DFT results

Q: What does r²SCAN+rVV10 give for the (11-20) surface of MgTeS3 (space group P63)?
A: The surface energy is 0.48 J/m².